Hf5MnSb3 [P63/mcm] by r2SCAN meta-GGA -> computed Eg 0.00 eV
CsRbTlAlS4 [C2/c] by r2SCAN meta-GGA -> enthalpy of formation -1.17 eV atom⁻¹
Zn13AlO14 [P3] by r2SCAN meta-GGA -> density 5.53 g/cm³, ΔE vs. competing phases 31 meV atom⁻¹, cohesive energy 3.97 eV atom⁻¹, N(EF) 0.04 per eV per atom
Ba6Hf4Nb4O19 [I4/mmm], (001) surface plane by r2SCAN meta-GGA -> surface energy 0.57 J m⁻²